{"compound": "amorphous In-Zn oxide (In:Zn = 1:5)", "system": "O atom (neighbours Zn at 1.91 Å (which has 4 O), Zn at 1.91 Å (4 O), In at 2.07 Å (6 O); H at 2.29 Å; 2.29 Å from the defect) at interstitial H (charge 0; as H on metal; nearest metals Zn at 1.8 Å, In at 2.0 Å, Zn at 2.8 Å, Zn at 2.9 Å and Zn at 3.0 Å)", "method": "LAK on r2SCAN geometries", "remark": "a learned potential made the glass; the structure isn't a minimum in HSE06; this form is never the stable one in HSE06", "¹⁷O isotropic hfcc [MHz]": -41.2, "¹⁷O hyperfine principal value (smallest in magnitude) [MHz]": -18.4, "principal ¹⁷O HFCC (middle in magnitude) [MHz]": -18.8, "largest-magnitude principal component of the oxygen-17 hyperfine interaction [MHz]": -86.4}
{"compound": "amorphous Ga-Zn oxide (Ga:Zn = 2:1)", "system": "O atom (neighbours Ga at 1.91 Å (which has 3 O), Ga at 1.92 Å (4 O), Ga at 1.92 Å (4 O), Zn at 2.36 Å (4 O); 3.17 Å from the defect) at an O vacancy (charge +1; the missing O was bonded to 2 Ga and 1 Zn; nearest metals Zn at 1.6 Å, Ga at 1.7 Å, Ga at 2.7 Å, Ga at 3.2 Å and Ga at 3.5 Å)", "method": "LAK on r2SCAN geometries", "remark": "not checked against measurements; a learned potential made the glass; this form is never the stable one in HSE06", "¹⁷O isotropic hfcc [MHz]": -34.6, "¹⁷O hyperfine principal value (smallest in magnitude) [MHz]": -22.8, "principal ¹⁷O HFCC (middle in magnitude) [MHz]": -22.9, "largest-magnitude principal component of the oxygen-17 hyperfine interaction [MHz]": -58.1}
{"compound": "amorphous phase of In-Ga-Zn-O with 2:2:1 cation stoichiometry", "system": "O atom (neighbours Zn at 1.95 Å (which has 4 O), Ga at 1.97 Å (6 O), Zn at 2.03 Å (4 O), In at 2.24 Å (6 O); 2.54 Å from the defect) at interstitial H (charge 0; as H on metal; nearest metals Zn at 2.0 Å, Zn at 2.1 Å, Ga at 2.8 Å, Zn at 2.9 Å and Ga at 3.0 Å)", "method": "HSE06 on r2SCAN geometries", "remark": "a learned potential made the glass; this form is never the stable one in HSE06", "¹⁷O isotropic hfcc [MHz]": -32.7, "¹⁷O hyperfine principal value (smallest in magnitude) [MHz]": -22.7, "principal ¹⁷O HFCC (middle in magnitude) [MHz]": -22.8, "largest-magnitude principal component of the oxygen-17 hyperfine interaction [MHz]": -52.7}
{"compound": "low-density non-crystalline InGaZnO₄ (mass density 5.24 g/cm³)", "system": "O atom (neighbours Ga at 2.01 Å (which has 5 O), Zn at 2.07 Å (5 O), In at 2.16 Å (4 O), In at 2.35 Å (6 O); 2.1 Å from the defect) at an O vacancy (charge +1; the missing O was bonded to 2 In and 1 Ga; nearest metals In at 1.9 Å, In at 2.0 Å, Ga at 2.1 Å, Ga at 2.9 Å and In at 3.5 Å)", "method": "r2SCAN meta-GGA", "remark": "not checked against measurements; a learned potential made the glass; this form is never the stable one in HSE06", "¹⁷O isotropic hfcc [MHz]": -86.0, "¹⁷O hyperfine principal value (smallest in magnitude) [MHz]": -70.0, "principal ¹⁷O HFCC (middle in magnitude) [MHz]": -70.0, "largest-magnitude principal component of the oxygen-17 hyperfine interaction [MHz]": -118}
{"compound": "amorphous phase of In-Ga-Zn-O with 1:2:1 cation stoichiometry", "system": "O atom (neighbours Ga at 1.89 Å (which has 3 O), Ga at 1.90 Å (5 O), Ga at 2.09 Å (5 O), Zn at 2.23 Å (5 O); 3.09 Å from the defect) at an O vacancy (charge +1; the missing O was bonded to 2 Ga and 1 Zn; nearest metals Ga at 1.7 Å, Zn at 2.0 Å, Ga at 2.6 Å, Zn at 3.4 Å and Ga at 3.5 Å)", "method": "HSE06 on r2SCAN geometries", "remark": "not checked against measurements; a learned potential made the glass; this form is never the stable one in HSE06", "¹⁷O isotropic hfcc [MHz]": -65.9, "¹⁷O hyperfine principal value (smallest in magnitude) [MHz]": -56.3, "principal ¹⁷O HFCC (middle in magnitude) [MHz]": -56.6, "largest-magnitude principal component of the oxygen-17 hyperfine interaction [MHz]": -84.8}
{"compound": "a-InGaO (In:Ga = 2:1)", "system": "O atom (neighbours Ga at 1.93 Å (which has 5 O), In at 2.27 Å (5 O), In at 2.28 Å (7 O), In at 2.34 Å (6 O); H at 1.87 Å; 1.87 Å from the defect) at interstitial H (charge 0; as H on metal; nearest metals In at 2.1 Å, Ga at 2.7 Å, In at 2.8 Å, In at 3.2 Å and Ga at 3.2 Å)", "method": "LAK on r2SCAN geometries", "remark": "a learned potential made the glass; the structure isn't a minimum in HSE06; this form is never the stable one in HSE06", "¹⁷O isotropic hfcc [MHz]": -112, "¹⁷O hyperfine principal value (smallest in magnitude) [MHz]": -70.0, "principal ¹⁷O HFCC (middle in magnitude) [MHz]": -71.0, "largest-magnitude principal component of the oxygen-17 hyperfine interaction [MHz]": -195}
{"compound": "a-InZnO (In:Zn = 1:3)", "system": "O atom (neighbours Zn at 1.90 Å (which has 3 O), Zn at 1.95 Å (4 O), In at 2.08 Å (5 O); 2.34 Å from the defect) at interstitial H (charge 0; as H on metal; nearest metals Zn at 1.7 Å, Zn at 1.9 Å, In at 2.1 Å, In at 2.7 Å and Zn at 3.1 Å)", "method": "r2SCAN meta-GGA", "remark": "a learned potential made the glass; the structure isn't a minimum in HSE06; this form is never the stable one in HSE06", "¹⁷O isotropic hfcc [MHz]": -27.2, "¹⁷O hyperfine principal value (smallest in magnitude) [MHz]": -9.4, "principal ¹⁷O HFCC (middle in magnitude) [MHz]": -9.8, "largest-magnitude principal component of the oxygen-17 hyperfine interaction [MHz]": -62.4}
{"compound": "amorphous phase of In-Ga-Zn-O with 3:1:2 cation stoichiometry", "system": "O atom (neighbours Zn at 1.99 Å (which has 4 O), In at 2.10 Å (4 O), In at 2.13 Å (6 O), In at 2.54 Å (7 O); 3.53 Å from the defect) at an O vacancy (charge +1; the missing O was bonded to 3 In and 1 Ga; nearest metals In at 2.0 Å, In at 2.2 Å, In at 2.3 Å, Ga at 2.9 Å and Zn at 3.2 Å)", "method": "HSE06 on r2SCAN geometries", "remark": "not checked against measurements; a learned potential made the glass; this form is never the stable one in HSE06", "¹⁷O isotropic hfcc [MHz]": -42.2, "¹⁷O hyperfine principal value (smallest in magnitude) [MHz]": -27.3, "principal ¹⁷O HFCC (middle in magnitude) [MHz]": -27.5, "largest-magnitude principal component of the oxygen-17 hyperfine interaction [MHz]": -71.9}
{"compound": "a-GaZnO (Ga:Zn = 5:1)", "system": "O atom (neighbours Ga at 1.77 Å (which has 4 O), Ga at 1.85 Å (4 O); 2.72 Å from the defect) at an O vacancy holding one H (charge 0; as H on metal; the missing O was bonded to 3 Ga; nearest metals Ga at 1.7 Å, Ga at 2.2 Å, Ga at 2.3 Å, Zn at 3.2 Å and Ga at 3.5 Å)", "method": "r2SCAN meta-GGA", "remark": "not checked against measurements; a learned potential made the glass; this form is never the stable one in HSE06", "¹⁷O isotropic hfcc [MHz]": -22.2, "¹⁷O hyperfine principal value (smallest in magnitude) [MHz]": -13.8, "principal ¹⁷O HFCC (middle in magnitude) [MHz]": -13.9, "largest-magnitude principal component of the oxygen-17 hyperfine interaction [MHz]": -38.8}
{"compound": "amorphous In-Zn oxide (In:Zn = 1:1)", "system": "O atom (neighbours Zn at 1.93 Å (which has 4 O), In at 2.06 Å (3 O), In at 2.17 Å (5 O); 3.54 Å from the defect) at an O vacancy (charge +1; the missing O was bonded to 3 In; nearest metals In at 1.9 Å, In at 2.1 Å, In at 2.7 Å, Zn at 3.0 Å and Zn at 3.3 Å)", "method": "HSE06 on r2SCAN geometries", "remark": "not checked against measurements; a learned potential made the glass; this form is never the stable one in HSE06", "¹⁷O isotropic hfcc [MHz]": -22.9, "¹⁷O hyperfine principal value (smallest in magnitude) [MHz]": -8.9, "principal ¹⁷O HFCC (middle in magnitude) [MHz]": -9.3, "largest-magnitude principal component of the oxygen-17 hyperfine interaction [MHz]": -50.5}
{"compound": "non-crystalline Ga₂O₃", "system": "O atom (neighbours Ga at 1.83 Å (which has 4 O), Ga at 1.85 Å (4 O), Ga at 1.99 Å (4 O); 2.99 Å from the defect) at an O vacancy holding one H (charge 0; as H on metal; the missing O was bonded to 3 Ga; nearest metals Ga at 1.9 Å, Ga at 2.0 Å, Ga at 2.4 Å, Ga at 3.4 Å and Ga at 3.6 Å)", "method": "r2SCAN meta-GGA", "remark": "not checked against measurements; a learned potential made the glass; it may ionize in a larger cell; this form is never the stable one in HSE06", "¹⁷O isotropic hfcc [MHz]": -193, "¹⁷O hyperfine principal value (smallest in magnitude) [MHz]": -188, "principal ¹⁷O HFCC (middle in magnitude) [MHz]": -188, "largest-magnitude principal component of the oxygen-17 hyperfine interaction [MHz]": -204}
{"compound": "amorphous phase of In-Ga-Zn-O with 2:1:2 cation stoichiometry", "system": "O atom (neighbours Zn at 1.99 Å (which has 4 O), Zn at 1.99 Å (4 O), In at 2.16 Å (5 O), In at 2.26 Å (6 O); 2.7 Å from the defect) at interstitial H (charge 0; as H on metal; nearest metals Zn at 1.7 Å, In at 2.0 Å, Zn at 3.1 Å, In at 3.2 Å and Ga at 3.3 Å)", "method": "LAK on r2SCAN geometries", "remark": "a learned potential made the glass; the structure isn't a minimum in HSE06; this form is never the stable one in HSE06", "¹⁷O isotropic hfcc [MHz]": -27.0, "¹⁷O hyperfine principal value (smallest in magnitude) [MHz]": -13.2, "principal ¹⁷O HFCC (middle in magnitude) [MHz]": -13.4, "largest-magnitude principal component of the oxygen-17 hyperfine interaction [MHz]": -54.6}
{"compound": "amorphous phase of In-Ga-Zn-O with 4:2:3 cation stoichiometry", "system": "O atom (neighbours In at 2.19 Å (which has 4 O), In at 2.21 Å (5 O), In at 2.26 Å (6 O), In at 2.35 Å (4 O); 2.92 Å from the defect) at an O vacancy (charge +1; the missing O was bonded to 1 In, 1 Ga and 1 Zn; nearest metals In at 1.5 Å, Zn at 2.1 Å, Zn at 2.8 Å, Ga at 3.2 Å and Ga at 3.4 Å)", "method": "r2SCAN meta-GGA", "remark": "not checked against measurements; a learned potential made the glass; this form is never the stable one in HSE06", "¹⁷O isotropic hfcc [MHz]": -73.0, "¹⁷O hyperfine principal value (smallest in magnitude) [MHz]": -62.9, "principal ¹⁷O HFCC (middle in magnitude) [MHz]": -63.0, "largest-magnitude principal component of the oxygen-17 hyperfine interaction [MHz]": -93.0}
{"compound": "amorphous phase of In-Ga-Zn-O with 1:3:6 cation stoichiometry", "system": "O atom (neighbours Zn at 1.89 Å (which has 4 O), Ga at 1.93 Å (3 O), Zn at 2.10 Å (4 O), Zn at 2.11 Å (5 O); 3.66 Å from the defect) at an O vacancy holding one H (charge 0; as H on metal; the missing O was bonded to 2 Ga and 1 Zn; nearest metals Ga at 1.8 Å, Zn at 2.0 Å, Ga at 2.4 Å, Zn at 2.5 Å and Zn at 3.1 Å)", "method": "HSE06 on r2SCAN geometries", "remark": "not checked against measurements; a learned potential made the glass; it may ionize in a larger cell; this form is never the stable one in HSE06", "¹⁷O isotropic hfcc [MHz]": -54.3, "¹⁷O hyperfine principal value (smallest in magnitude) [MHz]": -41.9, "principal ¹⁷O HFCC (middle in magnitude) [MHz]": -42.1, "largest-magnitude principal component of the oxygen-17 hyperfine interaction [MHz]": -79.0}
{"compound": "a-InGaO (In:Ga = 1:2)", "system": "O atom (neighbours Ga at 1.84 Å (which has 3 O), Ga at 1.88 Å (4 O), Ga at 2.01 Å (5 O); 3.0 Å from the defect) at an O vacancy (charge +1; the missing O was bonded to 3 Ga; nearest metals Ga at 2.0 Å, Ga at 2.1 Å, Ga at 2.4 Å, Ga at 2.8 Å and Ga at 3.3 Å)", "method": "r2SCAN meta-GGA", "remark": "not checked against measurements; a learned potential made the glass; this form is never the stable one in HSE06", "¹⁷O isotropic hfcc [MHz]": -42.8, "¹⁷O hyperfine principal value (smallest in magnitude) [MHz]": -34.5, "principal ¹⁷O HFCC (middle in magnitude) [MHz]": -34.8, "largest-magnitude principal component of the oxygen-17 hyperfine interaction [MHz]": -59.0}
{"compound": "amorphous phase of In-Ga-Zn-O with 1:1:2 cation stoichiometry", "system": "O atom (neighbours Ga at 1.87 Å (which has 4 O), Zn at 1.93 Å (4 O), In at 2.06 Å (3 O); 3.46 Å from the defect) at an O vacancy (charge +1; the missing O was bonded to 1 In, 1 Ga and 2 Zn; nearest metals In at 1.8 Å, Zn at 2.4 Å, Zn at 2.4 Å, Ga at 2.7 Å and Zn at 3.4 Å)", "method": "LAK on r2SCAN geometries", "remark": "not checked against measurements; a learned potential made the glass; this form is never the stable one in HSE06", "¹⁷O isotropic hfcc [MHz]": -35.5, "¹⁷O hyperfine principal value (smallest in magnitude) [MHz]": -24.1, "principal ¹⁷O HFCC (middle in magnitude) [MHz]": -24.5, "largest-magnitude principal component of the oxygen-17 hyperfine interaction [MHz]": -58.0}